{"compound": "HfCr2In", "space_group": "P4/mmm", "method": "AM05", "remark": "not the ground state; doubtful", "DOS within ~0.2 eV of EF [states/eV per atom]": 0.933, "mean Fermi speed [10⁵ m/s]": 2.417, "electron spin polarization in an energy window around EF [%]": -37.87}
{"compound": "Pd6FeHf", "space_group": "P4/mmm", "method": "r2SCAN+rVV10", "DOS within ~0.2 eV of EF [states/eV per atom]": 0.363, "electron spin polarization in an energy window around EF [%]": -13.53, "maximum site-projected spin moment [Bohr magnetons]": 3.683, "M_orb for the most magnetic atomic species [Bohr magnetons]": 0.051}
{"compound": "Cu4RuTa", "space_group": "F-43m", "method": "optB86b-vdW", "DOS within ~0.2 eV of EF [states/eV per atom]": 0.651}
{"compound": "W2V5Ti", "space_group": "I4/mmm", "method": "LDA", "DOS within ~0.2 eV of EF [states/eV per atom]": 1.556}
{"compound": "YB", "space_group": "Cmcm", "method": "WC", "DOS within ~0.2 eV of EF [states/eV per atom]": 0.667, "mean Fermi speed [10⁵ m/s]": 3.998}
{"compound": "Au2PtMn", "space_group": "P4/mmm", "method": "LDA", "remark": "not the ground state", "DOS within ~0.2 eV of EF [states/eV per atom]": 0.320, "mean Fermi speed [10⁵ m/s]": 5.004, "electron spin polarization in an energy window around EF [%]": -33.34, "maximum site-projected spin moment [Bohr magnetons]": 4.101, "MCA energy density (+ easy axis, − easy plane) [MJ/m³]": 0.919, "M_orb for the most magnetic atomic species [Bohr magnetons]": 0.024}
{"compound": "Pb2SO", "space_group": "Pmma", "method": "r2SCAN", "DOS within ~0.2 eV of EF [states/eV per atom]": 0.028}
{"compound": "GaFe3N", "space_group": "Cmcm", "method": "HSE06", "DOS within ~0.2 eV of EF [states/eV per atom]": 0.228, "electron spin polarization in an energy window around EF [%]": -16.90, "maximum site-projected spin moment [Bohr magnetons]": 3.233}